{"compound": "trigonal PbTaNbO6", "space_group": "P-31c", "method": "r2SCAN shifted to the HSE06 gap + spin-orbit coupling", "no(589 nm)": 2.30, "c-axis refractive index at 589 nm": 2.26}
{"compound": "trigonal Ta3SeCl7", "space_group": "P3m1", "method": "r2SCAN + spin-orbit coupling", "spin splitting of the valence band [meV]": 12, "valence-band spin-splitting constant [eV Å]": 0.10, "CB spin splitting [meV]": 12, "spin-splitting coefficient αCB [eV Å]": 0.14}